Computed values

adsorbed ClF₃ on bare Ta(110), coverage 0.81 per nm², reacted: split into Cl (on Ta) and 3 × F (on Ta), 3 Cl-F bonds opened / r²SCAN+rVV10 / net Bader charge on the adsorbate's original atoms: -3.07 e / work function change upon adsorption: -0.31 eV